First-principles data

r²SCAN run on Ag6AuZn2 (C2/m, no. 12) (remark: metallic, and in good metals electrons carry most of the heat) finished: ratio of bulk modulus to shear modulus = 4.38, speed of longitudinal sound waves = 3.57 km/s, transverse sound velocity = 1.49 km/s, Debye-averaged speed of sound = 1.69 km/s, Debye temperature = 197 K, theoretical minimum κL = 0.56 W/m-K
r2SCAN+U+rVV10 run on RbTl3Cr2Cl9 (P-3m1, no. 164) finished: Cr–Cl nearest-neighbor distance = 2.34 Å, Rb–Cl nearest-neighbor distance = 3.17 Å, Tl–Cl nearest-neighbor distance = 3.25 Å